Computed values

Sr8NiAu2 in C2/m, No. 12 by r²SCAN -> 44 component of the elastic stiffness tensor in Voigt notation 5.9 GPa, 55 component of the elastic stiffness tensor in Voigt notation 12.4 GPa, 66 component of the elastic stiffness tensor in Voigt notation 11.1 GPa, 15 component of the elastic stiffness tensor in Voigt notation -2.7 GPa, 25 component of the elastic stiffness tensor in Voigt notation 0.2 GPa, 35 component of the elastic stiffness tensor in Voigt notation 1.2 GPa
ScGe in Pnma by r²SCAN -> 44 component of the elastic stiffness tensor in Voigt notation 56.6 GPa, 55 component of the elastic stiffness tensor in Voigt notation 64.7 GPa, 66 component of the elastic stiffness tensor in Voigt notation 95.0 GPa